amorphous indium gallium oxide with an atomic In:Ga ratio of 3:1, In atom (bonded to 5 O at 2.00 to 2.23 Å), defect-free, quenched sample 6
functional: LAK on r2SCAN geometries
remark: such values missed their lab check, which had only other elements; a learned potential made the glass
C_Q (e²qQ/h) of ¹¹⁵In: 240 MHz